Calculated properties

When Np4Se7S3 (Pm) is calculated with r²SCAN, the heat of formation is -1.49 eV per atom.

We ran HSEsol on Li3CdGaS4 (I-4) and found that its heat of formation is -1.01 eV per atom.

When CaMnAs2 (P21/m) is calculated with PBE, the heat of formation is -0.68 eV per atom.

We ran r²SCAN on BaTiO3 (R-3m) and found that its heat of formation is -3.38 eV per atom. In the lab, BaTiO3 (P4mm) shows a formation enthalpy of -1659.8 kJ/mol, or -3.4405 eV/atom (298 K).